First-principles data

Task: estimate the r²SCAN on r²SCAN+rVV10 geometries result for the adsorbed product of the step O-H* + VOCl3 → O-VOCl2* + HCl on SiO2(101) (α-cristobalite, single SiOH: 4.9 nm⁻²) (areal coverage of 0.61 per square nanometer) (remark: the product may have lower forms).
Answer: adsorption-induced vacuum level shift ΔE_vac (relative to the surface without adsorbate) -0.04 eV